DFT results

K₂NaAs (potassium sodium arsenide) (P6₃/mmc) by DFT-HSE06 → ΔEf -0.42 eV per atom
YPu₂ intermetallic (P6/mmm) by DFT-r2SCAN → mass density 10.90 g/cm3, cohesion energy 3.54 eV per atom, DOS at the Fermi level 1.284 per eV per atom
Ba4Zn4Ge19 (I-43m), (100) surface by DFT-r2SCAN → workfunction 3.68 eV
LiInHf₂S₆ (lithium indium hafnium sulfide) (I4₁/amd), (110)-oriented surface by r2SCAN+rVV10 → surface energy per unit area 0.68 J m-2
BiThO (bismuth thorium oxide) (P4/nmm) by r2SCAN+rVV10 → bulk modulus 99 GPa
Mg23RuMo8O48 (R3), start: r²SCAN by GW (G0W0@r2SCAN) → calculated E_gap 1.94 eV
Zn₃Mn₂Ta₆O₂₀ (zinc manganese tantalum oxide) (P1) by r2SCAN+U → maximum on-site magnetic moment 4.18 μB, magnetisation μ0M 0.00 T, magnetic energy difference ΔE = E_other − EFM (lowest-energy other order) -1 meV per magnetic atom
Tl₃NbS₄ (thallium niobium sulfide) (I4̄3m) by r2SCAN+rVV10 → G-modulus 7 GPa, modulus of elasticity 19 GPa